ZnInGaTe3S [P1] by r2SCAN+rVV10 => number of electrons in occupied 3d states per Zn atom 10, occupied Zn 3d band centre relative to the VBM -6.77 eV, number of electrons in occupied 5s states per In atom 1.1, occupied In 5s band centre relative to the VBM -6.02 eV, number of electrons in occupied 5p states per In atom 1.7, number of electrons in occupied 4s states per Ga atom 1.1
caesium niobate (CsNbO3) [P-1] by DFT-r2SCAN => number of electrons in occupied 5p states per Cs atom 5.9, occupied Cs 5p band centre relative to the VBM -6.61 eV, number of electrons in occupied 4d states per Nb atom 2.6, occupied Nb 4d band centre relative to the VBM -3.03 eV, number of electrons in occupied 2p states per O atom 4.9, occupied O 2p band centre relative to the VBM -1.75 eV